DFT results

| crystal | symmetry | case | experimental value | theory | remark | calculated band gap [eV] |
|---|---|---|---|---|---|---|
| ordered Sr$_{2}$ZnSb$_{1.5}$P$_{0.5}$ | Cm, no. 8 | - | - | BEEF-vdW | - | 0.30 |
| cadmium diiodide | C2/m, no. 12 | - | CdI2 (phase not stated): band gap 3.48 eV | rVV10 | doubtful: it relaxed to a cell whose proportions differ from the given one's by over 8% | 2.02 |
| LaAg$_{2}$Zn intermetallic | - | (11-20) thin film, ~11 Å thick, indexed on the ordered crystal's axes, outermost Ag replaced by Au | - | r²SCAN | - | 0.00 |
| Fe$_{5}$Ir$_{4}$ intermetallic | I4/mmm, no. 139 | - | - | HSE | not the ground state | 0.00 |
| NbIr$_{5}$Ga$_{4}$ intermetallic | P4/mmm, no. 123 | (110) surface, film 8.3 angstroms in thickness | - | HSE | - | 0.00 |
| TaW$_{3}$Mo$_{4}$ intermetallic | Immm, no. 71 | (010) surface, film 6.7 angstroms in thickness | - | HISS | - | 0.00 |
| Ir$_{3}$Rh$_{5}$ intermetallic | P4/mmm, no. 123 | (110) surface, film 9.5 angstroms in thickness | - | r²SCAN | - | 0.00 |
| strontium titanium trioxide | R-3, no. 148 | (10-11) surface, film 17.8 angstroms in thickness | bulk SrTiO3 (Pm-3m): band gap 3.2 eV (298 K) | HSE | - | 4.57 |
| BaCuTe2 | P4/nmm | - | - | HSE | - | 0.00 |
| Sc$_{7}$Rh$_{2}$Se$_{2}$ (scandium rhodium selenide) | - | (010) thin film, roughly 14 angstroms thick, using the ordered phase's crystallographic axes | - | r²SCAN | - | 0.00 |
| CuAg4Au3Al | Cm | - | - | HSE | - | 0.00 |
| HfZr$_{2}$ intermetallic | P6/mmm, no. 191 | (11-20) surface, film 9.9 angstroms in thickness | bulk HfZr2 (phase not stated): band gap 0 eV (a metal, no gap) | HSE12s+SOC | - | 0.00 |